{"formula": "Si0.5Ge0.5(100)-(2×1), with one Cl on each dimer atom", "case": "etch step (*Si)GeCl3 + Cl2(g) → *SiCl + GeCl4(g) (Cl2 breaking the last Ge-Si back bond; once the site has reacted with 2 Cl2), at the Ge that starts bonded to Cl at 2.18, Cl at 2.18, Cl at 2.19, Cl at 2.77 and Si at 2.53 Å, whose 2.53 Å bond breaks, 1.22 nm² cell", "xc": "r²SCAN+rVV10", "remark": "includes the strain of a crowded layer; its k-points omit Γ, so the gap may be too wide; one random arrangement of the alloy", "position of the slab's highest filled level prior to reaction, with the vacuum level set to zero [eV]": -6.57, "position of the slab's lowest empty level prior to reaction, with the vacuum level set to zero [eV]": -5.03}
{"formula": "α-cristobalite SiO2(101) with 4.9 single silanols per nm²", "case": "reaction O-SiH(NMe2)2* + NH3 → O-Si(NH2)(NMe2)2* + H2 (co-reactant's ligand exchange; following O-H* + SiH(NMe2)3 → O-SiH(NMe2)2* + HNMe2; the grafted Si is bonded to one O of the surface), 1.63 nm² cell", "xc": "r²SCAN+rVV10", "top of the slab's occupied states referenced to vacuum after the step once any gaseous product has left [eV]": -5.25, "energy of the slab's lowest unoccupied state relative to the vacuum level after reaction and removal of any gas-phase product [eV]": -0.83, "outward dipole moment change Δμ per cell after the reaction step, relative to the surface before it, excluding any gas-phase product [e Å]": 0.22}